Computed values

r2SCAN meta-GGA run on Ti4BeGe5Sb2 (Amm2, no. 38) finished: bulk modulus = 112 GPa
r2SCAN meta-GGA run on Ti19AsS36 (P-3m1) finished: bulk modulus = 47 GPa